{"formula": "o-erbium manganite", "xc": "r2SCAN+U", "rms displacement along one axis at 298 K (Er) [Å]": 0.066, "rms displacement along one axis at 298 K (Mn) [Å]": 0.062, "rms displacement along one axis at 298 K (O) [Å]": 0.075}
{"formula": "orthorhombic Ba₂MgP₂", "sg": "Cmc2₁, #36", "xc": "r2SCAN+rVV10", "rms displacement along one axis at 298 K (Ba) [Å]": 0.104, "rms displacement along one axis at 298 K (Mg) [Å]": 0.106, "rms displacement along one axis at 298 K (P) [Å]": 0.099}
{"formula": "monoclinic LaO₆RuSr₂", "sg": "P2₁/c, #14", "xc": "DFT (r2SCAN)", "rms displacement along one axis at 298 K (Sr) [Å]": 0.094, "rms displacement along one axis at 298 K (La) [Å]": 0.076, "rms displacement along one axis at 298 K (Ru) [Å]": 0.059, "rms displacement along one axis at 298 K (O) [Å]": 0.099}
{"formula": "monoclinic KHC₃O₂", "sg": "P2₁/c, #14", "xc": "DFT (r2SCAN)", "rms displacement along one axis at 298 K (K) [Å]": 0.155, "rms displacement along one axis at 298 K (H) [Å]": 0.202, "rms displacement along one axis at 298 K (C) [Å]": 0.139, "rms displacement along one axis at 298 K (O) [Å]": 0.162}
{"formula": "tetragonal CdMg₆O₈Zn", "sg": "P4/mmm, #123", "xc": "DFT (r2SCAN)", "rms displacement along one axis at 298 K (Mg) [Å]": 0.070, "rms displacement along one axis at 298 K (Cd) [Å]": 0.061, "rms displacement along one axis at 298 K (Zn) [Å]": 0.073, "rms displacement along one axis at 298 K (O) [Å]": 0.071}
{"formula": "tetragonal magnesium germanium nitride", "sg": "I4̄2d, #122", "xc": "DFT (r2SCAN)", "rms displacement along one axis at 298 K (Mg) [Å]": 0.070, "rms displacement along one axis at 298 K (Ge) [Å]": 0.056, "rms displacement along one axis at 298 K (N) [Å]": 0.066}
{"formula": "K2NaAlO3", "sg": "Cmme", "xc": "DFT (r2SCAN)", "rms displacement along one axis at 298 K (K) [Å]": 0.122, "rms displacement along one axis at 298 K (Na) [Å]": 0.106, "rms displacement along one axis at 298 K (Al) [Å]": 0.072, "rms displacement along one axis at 298 K (O) [Å]": 0.100}
{"formula": "cubic Ir₇Ni", "sg": "Fm3̄m, #225", "xc": "DFT (r2SCAN)", "rms displacement along one axis at 298 K (Ni) [Å]": 0.065, "rms displacement along one axis at 298 K (Ir) [Å]": 0.050}
{"formula": "SrCaCo(PO4)2", "sg": "P-1", "xc": "r2SCAN+U", "rms displacement along one axis at 298 K (Sr) [Å]": 0.096, "rms displacement along one axis at 298 K (Ca) [Å]": 0.089, "rms displacement along one axis at 298 K (Co) [Å]": 0.085, "rms displacement along one axis at 298 K (P) [Å]": 0.075, "rms displacement along one axis at 298 K (O) [Å]": 0.100}
{"formula": "tetragonal lead tetrafluoride", "sg": "I4/mmm, #139", "xc": "r2SCAN+rVV10", "rms displacement along one axis at 298 K (Pb) [Å]": 0.095, "rms displacement along one axis at 298 K (F) [Å]": 0.148}
{"formula": "EuFe4Sb12", "sg": "Im-3", "xc": "DFT (r2SCAN)", "rms displacement along one axis at 298 K (Eu) [Å]": 0.119, "rms displacement along one axis at 298 K (Fe) [Å]": 0.068, "rms displacement along one axis at 298 K (Sb) [Å]": 0.078}
{"formula": "L12 Ag₃Mg", "xc": "DFT (r2SCAN)", "rms displacement along one axis at 298 K (Mg) [Å]": 0.106, "rms displacement along one axis at 298 K (Ag) [Å]": 0.101}